Calculated properties

SiC (F-43m), interstitial He at the Si core of the 90° Shockley partial, Burgers vector 1/6⟨112⟩, line along ⟨110⟩, glide plane (111), core structure: glide set, with the double-period reconstruction, one defect per 12.3 Å of line by DFT (r2SCAN) -> distance from He to its nearest atom (in the bulk, charge 0) 1.94 Å, Löwdin charge of He (in the bulk, charge 0) 0.14 e, relaxation volume (in the bulk, charge 0) 3.9 Å³